DFT results

formula; space group; theory; bulk modulus B [GPa]
ErHfN2; I41/amd; r²SCAN; 233
Sr4Ce4O11(O2); Pm, no. 6; r²SCAN; 117
PdPt4; R-3m, no. 166; r²SCAN; 245
CoTiTa3O10; P42nm, no. 102; r²SCAN; 201
LiMgZrAl; F-43m, no. 216; r²SCAN; 60
TaNi13Pd2Al4; P42/m, no. 84; r²SCAN; 208
LiPrCo26Ni14Al4B12; R3m; r²SCAN; 210
Sr3PtHfSnO9; P21/c, no. 14; r²SCAN; 172
Pb2AcBr2F5; C2/m, no. 12; r2SCAN+rVV10; 50
Ti3NbC2N2; R-3m; GGA-PBEsol; 295
Fe9Ge2As; P63/mmc, no. 194; r²SCAN; 136
CoGe2; Cmce, no. 64; r²SCAN; 145
Ac4Be3O9; P212121, no. 19; r²SCAN; 72
TaWN2; C2/m, no. 12; r²SCAN; 332
LiGdHg10Se4S8; P1, no. 1; r2SCAN+rVV10; 50
Y2Fe3Si5; P4/mnc, no. 128; r²SCAN; 140